First-principles data

PBEsol run on Na2Li2PtO4 (Cm) (remark: doubtful: the cell and its end members may not have kept one structure) finished: mixing energy relative to Li4PtO4 and Na4PtO4 in the I4/m structure = 46.18 meV per atom